Calculated properties

Formula	System	Functional	Remark	Decadic logarithm of the reactive sticking coefficient at 300 °C in the absence of blocking by the layer
the reaction AlH3(N(CH3)3)* → AlH3* + N(CH3)3* on Ru(0001) precovered with 3.1 Me-amd per nm²	1.59 nm² cell, Me-amd: N,N'-dimethylacetamidinate	harmonic transition-state theory on RPBE//rev-vdW-DF2	the barrier may be too high, as the path starts above the reactants' lowest state; may be too fast, as any rise to the separated fragments isn't counted	-15.4